Simulation summary

At the DFT-r2SCAN level, an O atom (bonded to 1 In, 1 Ga and 2 Zn; 3.72 Å from the defect) at interstitial H (charge +1; as a hydroxyl; nearest metals Zn at 2.4 Å, Zn at 2.5 Å, Zn at 2.6 Å, Ga at 2.6 Å and In at 2.6 Å) in amorphous InGaZnO4 cooled from the melt at 270 K/ps (remark: such values missed their lab check; a learned potential made the glass) shows a ¹⁷O quadrupole coupling constant (C_Q) of 2.84 MHz and a quadrupole asymmetry parameter η of 0.42.

According to HSE06 on r2SCAN geometries, an O atom (bonded to 1 In, 2 Ga and 1 Zn at 1.85 to 2.24 Å) in non-crystalline In–Ga–Zn oxide with [In]:[Ga]:[Zn] = 2:1:1 (quenched structure 2, no defects) (remark: such values missed their lab check; a learned potential made the glass) has a ¹⁷O quadrupole coupling constant (C_Q) of 2.89 MHz.

According to DFT-r2SCAN, an O atom (bonded to 1 In and 2 Ga; to 1 In and 3 Ga without the defect; 2.50 Å from the defect) at interstitial H (charge -1; as H on metal; nearest metals Ga at 1.5 Å, Ga at 1.9 Å, Ga at 3.1 Å, Ga at 3.6 Å and In at 3.8 Å) in amorphous In-Ga-Zn oxide (In:Ga:Zn = 2:3:1) (remark: such values missed their lab check; a learned potential made the glass; usually not the lowest form at this charge; includes a lasting rearrangement of the glass) has a ¹⁷O quadrupole coupling constant (C_Q) of 2.62 MHz and a quadrupole asymmetry parameter η of 0.28.

At the HSE06 on r2SCAN geometries level, an O atom (bonded to 4 Zn; 2.34 Å from the defect) at an O vacancy (charge 0; the missing O was bonded to 4 Zn; nearest metals Zn at 1.5 Å, Zn at 1.6 Å, Zn at 2.3 Å, Zn at 2.4 Å and Zn at 3.6 Å) in a-Ga-Zn-O (cation ratio Ga:Zn = 1:5) (remark: such values missed their lab check; a learned potential made the glass) shows a ¹⁷O quadrupole coupling constant (C_Q) of -2.23 MHz.

According to r2SCAN with semicore states, an O atom (bonded to 4 Zn at 1.89 to 2.08 Å) in non-crystalline In–Ga–Zn oxide with [In]:[Ga]:[Zn] = 1:1:4 (quenched structure 4, no defects) (remark: such values missed their lab check; a learned potential made the glass) has a ¹⁷O quadrupole coupling constant (C_Q) of 2.08 MHz.

At the LAK on r2SCAN geometries level, an O atom (bonded to 1 In, 1 Ga and 1 Zn; 3.44 Å from the defect) at interstitial H (charge +1; as a hydroxyl; nearest metals In at 2.6 Å, In at 2.6 Å, In at 3.0 Å, Ga at 3.2 Å and In at 3.8 Å) in non-crystalline In–Ga–Zn oxide with [In]:[Ga]:[Zn] = 3:1:1 (remark: such values missed their lab check; a learned potential made the glass) shows a ¹⁷O quadrupole coupling constant (C_Q) of -3.52 MHz.

According to DFT-r2SCAN, an O atom (bonded to 1 In and 3 Zn; 3.34 Å from the defect) at interstitial H (charge -1; as H on metal; nearest metals In at 1.9 Å, Zn at 1.9 Å, Zn at 3.0 Å, In at 3.1 Å and In at 3.3 Å) in non-crystalline In–Ga–Zn oxide with [In]:[Ga]:[Zn] = 5:1:6 (remark: such values missed their lab check; a learned potential made the glass; usually not the lowest form at this charge) has a ¹⁷O quadrupole coupling constant (C_Q) of 3.16 MHz and a quadrupole asymmetry parameter η of 0.61.

According to DFT-r2SCAN, an O atom (bonded to 3 In at 2.02 to 2.15 Å) in non-crystalline In–Ga–Zn oxide with [In]:[Ga]:[Zn] = 2:2:1 (quenched structure 8, no defects) (remark: such values missed their lab check; a learned potential made the glass) has a ¹⁷O quadrupole coupling constant (C_Q) of 7.11 MHz and a quadrupole asymmetry parameter η of 0.32.

At the DFT-r2SCAN level, an O atom (bonded to 1 In, 2 Ga and 1 Zn; 3.49 Å from the defect) at interstitial H (charge +1; as a hydroxyl; nearest metals Ga at 2.5 Å, In at 2.7 Å, Ga at 2.8 Å, In at 3.1 Å and Ga at 3.2 Å) in non-crystalline In–Ga–Zn oxide with [In]:[Ga]:[Zn] = 1:4:1 (remark: such values missed their lab check; a learned potential made the glass) shows a ¹⁷O quadrupole coupling constant (C_Q) of -3.36 MHz and a quadrupole asymmetry parameter η of 0.65.

At the DFT-r2SCAN level, an O atom (bonded to 3 In and 1 Ga at 1.85 to 2.49 Å) in a-In-Ga-O (cation ratio In:Ga = 1:1) (quenched structure 3, no defects) (remark: such values missed their lab check; a learned potential made the glass) shows a ¹⁷O quadrupole coupling constant (C_Q) of -3.45 MHz and a quadrupole asymmetry parameter η of 0.67.

At the DFT-r2SCAN level, an O atom (bonded to 3 In and 1 Zn; 3.85 Å from the defect) at an O vacancy holding one H (charge +1; as H on metal; the missing O was bonded to 3 In and 1 Zn; nearest metals Zn at 2.1 Å, In at 2.1 Å, In at 2.6 Å, In at 3.1 Å and In at 3.2 Å) in a-In-Zn-O (cation ratio In:Zn = 1:2) (remark: such values missed their lab check; a learned potential made the glass) shows a ¹⁷O quadrupole coupling constant (C_Q) of 4.80 MHz and a quadrupole asymmetry parameter η of 0.20.

At the HSE06 on r2SCAN geometries level, an O atom (bonded to 1 In and 2 Ga; 3.95 Å from the defect) at an O vacancy holding two H (charge +2; as one H on metal and a hydroxyl; the missing O was bonded to 1 In and 3 Ga; nearest metals Ga at 1.9 Å, Ga at 2.2 Å, Ga at 2.3 Å, In at 2.5 Å and Ga at 3.6 Å) in a-In-Ga-O (cation ratio In:Ga = 1:5) (remark: such values missed their lab check; a learned potential made the glass) shows a ¹⁷O quadrupole coupling constant (C_Q) of 4.30 MHz.

According to LAK on r2SCAN geometries, an O atom (bonded to 4 Zn; 2.38 Å from the defect) at interstitial H (charge -1; as H on metal; nearest metals Zn at 1.6 Å, Zn at 1.7 Å, Zn at 2.7 Å, Zn at 2.7 Å and Zn at 2.8 Å) in amorphous In-Zn oxide (In:Zn = 1:5) (remark: such values missed their lab check; a learned potential made the glass; usually not the lowest form at this charge) has a ¹⁷O quadrupole coupling constant (C_Q) of -1.77 MHz.

According to HSE06 on r2SCAN geometries, an O atom (bonded to 2 In and 2 Zn; 3.97 Å from the defect) at an O vacancy (charge 0; the missing O was bonded to 1 In and 2 Zn; nearest metals In at 1.2 Å, Zn at 2.3 Å, Zn at 2.4 Å, In at 3.0 Å and Zn at 3.1 Å) in non-crystalline In–Ga–Zn oxide with [In]:[Ga]:[Zn] = 2:1:3 (remark: such values missed their lab check; a learned potential made the glass; includes a lasting rearrangement of the glass) has a ¹⁷O quadrupole coupling constant (C_Q) of 2.29 MHz.

At the DFT-r2SCAN level, an O atom (bonded to 2 In and 2 Ga; 2.94 Å from the defect) at an O vacancy holding one H (charge +1; as H on metal; the missing O was bonded to 3 In and 1 Ga; nearest metals In at 2.2 Å, In at 2.3 Å, Zn at 2.8 Å, In at 2.8 Å and Ga at 3.3 Å) in non-crystalline In–Ga–Zn oxide with [In]:[Ga]:[Zn] = 4:1:1 (remark: such values missed their lab check; a learned potential made the glass) shows a ¹⁷O quadrupole coupling constant (C_Q) of 3.88 MHz and a quadrupole asymmetry parameter η of 0.28.

At the HSE06 on r2SCAN geometries level, an O atom (bonded to 1 In, 1 Ga and 1 Zn; 2.82 Å from the defect) at an O vacancy holding one H (charge -1; as H on metal; the missing O was bonded to 1 In, 1 Ga and 1 Zn; nearest metals Ga at 2.1 Å, Zn at 2.3 Å, Zn at 3.1 Å, In at 3.4 Å and Zn at 3.5 Å) in non-crystalline In–Ga–Zn oxide with [In]:[Ga]:[Zn] = 1:3:6 (remark: such values missed their lab check; a learned potential made the glass; it may ionize in a larger cell; metals trap two of the electrons, and in HSE06 such forms are almost never as stable as charge +1) shows a ¹⁷O quadrupole coupling constant (C_Q) of 4.46 MHz.

According to LAK on r2SCAN geometries, an O atom (bonded to 1 In and 3 Zn; 2.87 Å from the defect) at interstitial H (charge +1; as a hydroxyl; nearest metals Zn at 2.4 Å, Zn at 2.4 Å, Zn at 2.4 Å, In at 2.5 Å and In at 2.7 Å) in a-In-Zn-O (cation ratio In:Zn = 1:3) (remark: such values missed their lab check; a learned potential made the glass) has a ¹⁷O quadrupole coupling constant (C_Q) of -2.49 MHz.

According to DFT-r2SCAN, an O atom (bonded to 3 In and 1 Zn at 2.13 to 2.19 Å) in a-In-Zn-O (cation ratio In:Zn = 1:1) (quenched structure 1, no defects) (remark: such values missed their lab check; a learned potential made the glass) has a ¹⁷O quadrupole coupling constant (C_Q) of 2.92 MHz and a quadrupole asymmetry parameter η of 0.22.

At the LAK on r2SCAN geometries level, an O atom (bonded to 4 In; 3.51 Å from the defect) at interstitial H (charge +1; as a hydroxyl; nearest metals Zn at 2.2 Å, In at 2.5 Å, In at 2.6 Å, In at 2.7 Å and In at 2.9 Å) in non-crystalline In–Ga–Zn oxide with [In]:[Ga]:[Zn] = 10:1:1 (remark: such values missed their lab check; a learned potential made the glass) shows a ¹⁷O quadrupole coupling constant (C_Q) of 0.82 MHz.

At the HSE06 on r2SCAN geometries level, an O atom (bonded to 4 In; 3.01 Å from the defect) at interstitial H (charge +1; as a hydroxyl; nearest metals In at 2.6 Å, In at 2.6 Å, In at 2.7 Å, In at 3.1 Å and In at 3.3 Å) in am-In2O3 (remark: such values missed their lab check; a learned potential made the glass) shows a ¹⁷O quadrupole coupling constant (C_Q) of -3.34 MHz.

At the DFT-r2SCAN level, an O atom (bonded to 4 In; 3.83 Å from the defect) at an O vacancy holding two H (charge 0; as two H on metals; the missing O was bonded to 3 In and 1 Zn; nearest metals Zn at 2.1 Å, In at 2.2 Å, In at 2.3 Å, In at 2.5 Å and Zn at 3.1 Å) in non-crystalline In–Ga–Zn oxide with [In]:[Ga]:[Zn] = 4:2:3 (remark: such values missed their lab check; a learned potential made the glass) shows a ¹⁷O quadrupole coupling constant (C_Q) of -3.27 MHz and a quadrupole asymmetry parameter η of 0.32.

At the DFT-r2SCAN level, an O atom (bonded to 3 In and 1 Zn; 3.00 Å from the defect) at an O vacancy (charge 0; the missing O was bonded to 3 In and 1 Zn; nearest metals In at 1.8 Å, Zn at 1.8 Å, In at 2.2 Å, In at 2.9 Å and Zn at 3.7 Å) in non-crystalline In–Ga–Zn oxide with [In]:[Ga]:[Zn] = 1:1:2 (remark: such values missed their lab check; a learned potential made the glass) shows a ¹⁷O quadrupole coupling constant (C_Q) of -1.71 MHz and a quadrupole asymmetry parameter η of 0.36.

At the HSE06 on r2SCAN geometries level, an O atom (bonded to 2 Ga and 1 Zn; 2.43 Å from the defect) at an O vacancy (charge +2; the missing O was bonded to 2 In, 1 Ga and 1 Zn; nearest metals Ga at 2.1 Å, In at 2.3 Å, Zn at 2.5 Å, In at 2.7 Å and Ga at 3.6 Å) in non-crystalline In–Ga–Zn oxide with [In]:[Ga]:[Zn] = 1:3:2 (remark: such values missed their lab check; a learned potential made the glass; includes a lasting rearrangement of the glass) shows a ¹⁷O quadrupole coupling constant (C_Q) of 5.16 MHz.